Simulation summary

| Compound | Theory | Valence offset (film less substrate) [eV] | Conduction offset (film less substrate) [eV] |
|---|---|---|---|
| CaIn₂P₂ (101̄0)/GaAs (110) interface | r2SCAN+rVV10 with HSE06 band edges | 1.48 | 1.32 |